With r2SCAN, we obtain for Ca1 Ir2 Sb2 (space group P4/nmm) an average partial charge on calcium by Bader partitioning of 1.45 e, an average partial charge on iridium by Bader partitioning of -1.12 e and an average partial charge on antimony by Bader partitioning of 0.40 e.

With r2SCAN shifted to the HSE06 gap, we obtain for Sr2PbF8 (space group Cm) a RI (long-wavelength limit) of 1.61, an electronic part of the relative permittivity (ε_el) of 2.58, an index of refraction n for 589 nm light of 1.63, a Δn (long-wavelength limit) of 0.043, a refractive-index anisotropy at 589 nm of 0.052 and a constringence of 38.

Calculations on C1 Co1 Cu1 Y2 (space group P4/mmm) with r2SCAN yield a d_NN(Co–C) of 1.79 Å, a d_NN(Y–C) of 2.47 Å and a d_NN(Y–Cu) of 3.05 Å.

Calculations on B1 Se3 Tl3 (space group P2₁/m) with r2SCAN shifted to the HSE06 gap+SOC yield a RI (long-wavelength limit) of 3.09, an electronic part of the relative permittivity (ε_el) of 9.53, an index of refraction n for 589 nm light of 3.90, a Δn (long-wavelength limit) of 0.358, a refractive-index anisotropy at 589 nm of 0.791 and a photon energy at which the direct absorption coefficient reaches 1 μm⁻¹ of 1.58 eV.